crystal & space group & case & method & change in the cell's net magnetic moment due to a single silver interstitial [μB] \\
\hline
Ti$_2$S & Pnnm & Ag$_{\mathrm{i}}$ & r2SCAN & 0.00 \\
Ti3SnO8 & P2 & interstitial Ag & r2SCAN & 1 \\